* P63/mmc Ti2AlN(0001) on Fd-3m MgSc2S4(100): r²SCAN+rVV10 shortest film–substrate distance 2.44 Å, interface dipole potential 0.95 eV
* NbAs(001) [I4₁md] on Ca₄Bi₂O(001) [I4/mmm]: r²SCAN+rVV10 shortest film–substrate distance 3.23 Å
* Cmcm TiSi2(010) on Fd-3m MgIn2S4(100): r²SCAN+rVV10 shortest film–substrate distance 2.48 Å
* P3221 SiO2(10-10) on R-3 La4Ti3O12(0001): r²SCAN+rVV10 shortest film–substrate distance 1.63 Å
* Cu₃Al(100) [Pmmn] on BN(111)B [F-43m]: r²SCAN+rVV10 shortest film–substrate distance 1.93 Å, interface dipole potential -1.56 eV
* ThOSe(001) [P4/nmm] on BP(100) [F-43m]: r²SCAN+rVV10 shortest film–substrate distance 3.33 Å
* Mo₂C(010) [Pbcn] on ScAlN₂(010) [Pmc2₁] [wurtzite (10-10)]: r²SCAN+rVV10 shortest film–substrate distance 2.24 Å, interface dipole potential 1.83 eV
* TaB(010) [Cmcm] on RaF₂(111) [Fm-3m]: r²SCAN+rVV10 shortest film–substrate distance 2.04 Å, interface dipole potential 1.54 eV
* Sb₂Te(0001) [P-3m1] on BaCu₂Se₂(101) [Pnma]: r²SCAN+rVV10 shortest film–substrate distance 2.63 Å, interface dipole potential -0.01 eV
* P-62m TaN(10-10) on Pmn21 Cu2MgSiS4(110): r²SCAN+rVV10 shortest film–substrate distance 1.91 Å, interface dipole potential 0.51 eV
* Pbcn Mo2C(010) on Pnma GeSe(100): r²SCAN+rVV10 shortest film–substrate distance 2.00 Å, interface dipole potential 0.53 eV
* C(111) [Fd-3m] on Cs₂TeCl₆(111) [Fm-3m]: r²SCAN+rVV10 shortest film–substrate distance 3.27 Å
* I41md NbP(001) on R-3c AlF3(10-14): r²SCAN+rVV10 shortest film–substrate distance 3.00 Å
* Mo₂C(010) [Pbcn] on YScO₃(110) [Pnma]: r²SCAN+rVV10 shortest film–substrate distance 1.99 Å, interface dipole potential 0.57 eV
* TaN(10-10) [P-62m] on SnO₂(100) [P4₂/mnm]: r²SCAN+rVV10 shortest film–substrate distance 1.94 Å, interface dipole potential -1.25 eV
* ZrSiO₄(110) [I4₁/amd] on SiO₂(101) [I-42d]: r²SCAN+rVV10 shortest film–substrate distance 1.65 Å
* Hf(10-11) [P6₃/mmc] on GeO₂(10-10) [P3₁21]: r²SCAN+rVV10 shortest film–substrate distance 1.98 Å, interface dipole potential -0.96 eV